KBa₂O₆Cl (#166); r2SCAN; median optical transition energy: 10.01 eV
SiC₂N₄ (#224), +3.6% biaxial strain in the (111) plane; r2SCAN; median optical transition energy: 6.905 eV; mean in-plane stress (negative in compression): 2.661 GPa
anatase titanium(IV) oxide, -1.5% uniaxial strain along [100], other dimensions held; r2SCAN; median optical transition energy: 5.982 eV; strain energy per atom: 3.419 meV atom⁻¹; longitudinal stress in uniaxial tension (+) or compression (−): -5.951 GPa
CaBi2TiO6 (R3); r2SCAN; median optical transition energy: 6.220 eV
elemental nitrogen (#71), at 4.5 GPa; TASK; median optical transition energy: 12.14 eV
Ba2Y2O5 (C2/m), on the lattice of Ba2Sc2O5; r2SCAN; median optical transition energy: 9.302 eV
hashemite (barium chromate(VI)); r2SCANh; median optical transition energy: 7.426 eV
BeCaO₂ (#122); LDA; median optical transition energy: 9.428 eV
carbon dioxide (#166); r2SCAN+rVV10; median optical transition energy: 10.01 eV
SrMgO4 (C2); TASK; median optical transition energy: 11.83 eV
cinnabar-type mercury(II) selenide; r2SCAN+rVV10; median optical transition energy: 3.695 eV
BaPb₂Te₃ (#164), +1% biaxial strain in the (0001) plane; G0W0+BSE; median optical transition energy: 3.161 eV